* gas-phase ion-pair formation e⁻ + Hf(NMe2)3 → Hf(NMe2)2⁺ + NMe2⁻ + e⁻: ωB97M-V//ωB97X-D3(BJ) (remark: not checked against measurements) minimum energy thermochemically required for the reaction at 0 K 9.04 eV
* dissociative ionization of gas-phase CBrI$_2$ by electron impact to give CBrI⁺ + I + 2e⁻: PBE0-D3(BJ)//ωB97X-D3(BJ) (remark: not checked against measurements) minimum energy thermochemically required for the reaction at 0 K 10.32 eV
* the gas-phase ion-pair formation e⁻ + HOF → OH⁺ + F⁻ + e⁻: B2GP-PLYP-D3(BJ)//ωB97X-D3(BJ) (remark: not checked against measurements) minimum energy thermochemically required for the reaction at 0 K 11.43 eV
* dissociation of an isolated SiHFCl molecule into SiFCl and H⁻ upon capture of a free electron: r²SCAN-D4//ωB97X-D3(BJ) (remark: not checked against measurements) minimum energy thermochemically required for the reaction at 0 K 1.43 eV
* gas-phase ion-pair formation e⁻ + AlMe(NEt2) → Al(NEt2)⁺ + CH3⁻ + e⁻: r²SCAN-D4//ωB97X-D3(BJ) (remark: not checked against measurements) minimum energy thermochemically required for the reaction at 0 K 9.24 eV
* electron-induced heterolytic cleavage AlHF$_2$ → AlF$_2$⁺ + H⁻ in the gas phase: ωB97M-V//ωB97X-D3(BJ) (remark: not checked against measurements) minimum energy thermochemically required for the reaction at 0 K 11.51 eV
* I⁺ fragment ion production via e⁻ + ZnHI → ZnH + I⁺ + 2e⁻ in the gas phase: PBE0-D3(BJ)//ωB97X-D3(BJ) (remark: not checked against measurements) minimum energy thermochemically required for the reaction at 0 K 13.76 eV
* electron-attachment-induced fragmentation of vapor-phase IrO$_2$F into IrOF⁻ and neutral O: CCSD(T)//ωB97X-D3(BJ) (remark: not checked against measurements; a large triples correction) minimum energy thermochemically required for the reaction at 0 K 1.90 eV
* gas-phase dissociative electron attachment e⁻ + Ge(OH)(acac) → Ge(OH)⁻ + acac, acac: acetylacetonato: r²SCAN-D4//ωB97X-D3(BJ) (remark: not checked against measurements) minimum energy thermochemically required for the reaction at 0 K 3.30 eV
* the gas-phase dissociative electron attachment e⁻ + CHF2O → HCOF⁻ + F, parent molecule: difluoromethoxy radical: CCSD(T)//ωB97X-D3(BJ) (remark: not checked against measurements) minimum energy thermochemically required for the reaction at 0 K 1.71 eV
* appearance of Cr⁺ from gas-phase CrS under electron impact (co-products: S + 2 e⁻): B2GP-PLYP-D3(BJ)//ωB97X-D3(BJ) (remark: not checked against measurements) minimum energy thermochemically required for the reaction at 0 K 9.72 eV
* the gas-phase dissociative electron attachment e⁻ + As(SiMe3)Cl2 → As(SiMe3)Cl⁻ + Cl: PBE0-D3(BJ)//ωB97X-D3(BJ) (remark: not checked against measurements) minimum energy thermochemically required for the reaction at 0 K 1.59 eV
* gas-phase dissociative electron attachment e⁻ + Zr(allyl)Cl3 → ZrCl3 + allyl⁻: ωB97M-V//ωB97X-D3(BJ) (remark: not checked against measurements) minimum energy thermochemically required for the reaction at 0 K 2.24 eV
* gas-phase dissociative ionization e⁻ + Zn(iBu) → Zn⁺ + iBu + 2 e⁻: B2GP-PLYP-D3(BJ)//ωB97X-D3(BJ) (remark: not checked against measurements) minimum energy thermochemically required for the reaction at 0 K 9.82 eV
* gas-phase dissociative ionization e⁻ + V(OMe) → V + OCH3⁺ (rearranged) + 2 e⁻: PBE0-D3(BJ)//ωB97X-D3(BJ) (remark: not checked against measurements; a ground state's spin is unsure) minimum energy thermochemically required for the reaction at 0 K 11.50 eV
* electron-induced heterolytic cleavage GeF$_2$Br$_2$ → GeF$_2$Br⁺ + Br⁻ in the gas phase: r²SCAN-D4//ωB97X-D3(BJ) (remark: not checked against measurements) minimum energy thermochemically required for the reaction at 0 K 9.19 eV
* electron-attachment-induced fragmentation of vapor-phase WHCl$_3$ into WHCl$_2$⁻ and neutral Cl: ωB97M-V//ωB97X-D3(BJ) (remark: not checked against measurements) minimum energy thermochemically required for the reaction at 0 K 2.49 eV
* EI fragmentation Ta(GeH$_3$)Cl$_4$ + e⁻ → [GeH$_3$]⁺ + TaCl$_4$ + 2e⁻ (gas phase): B2GP-PLYP-D3(BJ)//ωB97X-D3(BJ) (remark: not checked against measurements) minimum energy thermochemically required for the reaction at 0 K 9.93 eV
* the gas-phase dissociative electron attachment e⁻ + NiCp(allyl) → Ni(allyl) + Cp⁻: B2GP-PLYP-D3(BJ)//ωB97X-D3(BJ) (remark: not checked against measurements) minimum energy thermochemically required for the reaction at 0 K 2.49 eV
* the gas-phase ion-pair formation e⁻ + CBrI2 → CBrI⁺ + I⁻ + e⁻: CCSD(T)//ωB97X-D3(BJ) (remark: not checked against measurements) minimum energy thermochemically required for the reaction at 0 K 7.26 eV
* gas-phase dissociative ionization e⁻ + SnMe2(OH) → SnMe2 + OH⁺ + 2 e⁻: r²SCAN-D4//ωB97X-D3(BJ) (remark: not checked against measurements) minimum energy thermochemically required for the reaction at 0 K 15.92 eV
* gas-phase dissociative ionization e⁻ + BH2(NHMe) → BH2⁺ + NHMe + 2 e⁻: r²SCAN-D4//ωB97X-D3(BJ) (remark: not checked against measurements) minimum energy thermochemically required for the reaction at 0 K 14.10 eV
* Cl⁺ fragment ion production via e⁻ + SnCl$_3$Br → SnCl$_2$Br + Cl⁺ + 2e⁻ in the gas phase: ωB97M-V//ωB97X-D3(BJ) (remark: not checked against measurements) minimum energy thermochemically required for the reaction at 0 K 16.52 eV
* gas-phase ion-pair formation e⁻ + MoCl(NCMe)2 → MoCl(NCMe)⁻ + MeCN⁺ + e⁻, NCMe: acetonitrile: r²SCAN-D4//ωB97X-D3(BJ) (remark: not checked against measurements) minimum energy thermochemically required for the reaction at 0 K 11.10 eV
* I⁺ fragment ion production via e⁻ + CF$_2$ClI → CF$_2$Cl + I⁺ + 2e⁻ in the gas phase: PBE0-D3(BJ)//ωB97X-D3(BJ) minimum energy thermochemically required for the reaction at 0 K 12.36 eV
* gas-phase dissociative ionization e⁻ + B(CH2SiMe3)Cl2 → BCl2 + CH2SiMe3⁺ (rearranged) + 2 e⁻: ωB97M-V//ωB97X-D3(BJ) (remark: not checked against measurements) minimum energy thermochemically required for the reaction at 0 K 11.09 eV
* the gas-phase ion-pair formation e⁻ + Fe(CO)3(NMe3) → Fe(CO)2(NMe3)⁻ + CO⁺ + e⁻: r²SCAN-D4//ωB97X-D3(BJ) (remark: not checked against measurements; a ground state's spin is unsure) minimum energy thermochemically required for the reaction at 0 K 15.34 eV
* the gas-phase dissociative ionization e⁻ + C2F5Cl → C2F5 + Cl⁺ + 2 e⁻, parent molecule: chloropentafluoroethane: B2GP-PLYP-D3(BJ)//ωB97X-D3(BJ) (remark: this method's mean absolute error is over its lab check's limit) minimum energy thermochemically required for the reaction at 0 K 16.37 eV
* F⁺ + Sr + 2e⁻ channel in the electron ionization of gas-phase SrF: CCSD(T)//ωB97X-D3(BJ) (remark: not checked against measurements) minimum energy thermochemically required for the reaction at 0 K 22.77 eV
* dissociative ionization of gaseous In(CF$_3$)$_2$ to In(CF$_3$)⁺ + CF$_3$ + 2e⁻ by electron impact: ωB97M-V//ωB97X-D3(BJ) (remark: not checked against measurements) minimum energy thermochemically required for the reaction at 0 K 9.03 eV
* the gas-phase ion-pair formation e⁻ + SiF2I2 → SiFI2⁺ + F⁻ + e⁻: r²SCAN-D4//ωB97X-D3(BJ) (remark: not checked against measurements) minimum energy thermochemically required for the reaction at 0 K 10.66 eV
* the gas-phase dissociative ionization e⁻ + Al(CH2tBu)Cl2 → Al(CH2tBu)Cl + Cl⁺ + 2 e⁻: r²SCAN-D4//ωB97X-D3(BJ) (remark: not checked against measurements) minimum energy thermochemically required for the reaction at 0 K 18.03 eV